First-principles data

According to MACE-MPA-0 (machine-learned potential), ReMoTe4 [P-6m2] (remark: doubtful: it includes the strain energy of another functional's geometry) has an E_f of -0.04 eV per atom. At the WC level, Ti2Rh2Co2ZnAl [Imma] (remark: doubtful: it includes the strain energy of another functional's geometry) shows an E_f of -0.71 eV per atom. At the DFT-HSE06 level, Ga2ScYN4 [I-4m2] shows an E_f of -0.95 eV per atom. At the DFT-HSE06 level, PtNiNb6 [Pm-3] shows an E_f of -0.27 eV per atom.